Computed values

Cu2O(100) with 5.6 bridging OH per nm² (a model of copper's native oxide), reaction AlMe2(OiPr) → AlMe(OiPr)* + Me* (AlMe2(OiPr) = isopropoxodimethylaluminium), 1.43 nm² cell / rev-vdW-DF2//r²SCAN+rVV10 (remark: r2SCAN+rVV10 missed its lab check on barriers; includes a rearrangement of the surface) / E_TS − E_IS, with the adsorbed state as initial state (IS): 1.12 eV
sinoite (Si2N2O), oxygen vacancy (V_{O}), total magnetic moment 0 μB for q = +2 and 1 μB for q = +1 / r²SCAN + one-dimensional multiphonon theory with HSE06 coupling (remark: one charge is never the lowest (negative U); the repulsion is overstated; such values missed their lab check badly, and real capture can be far faster) / direct multiphonon hole capture cross-section at 300 K, charge state +1: 1.3e-23 cm²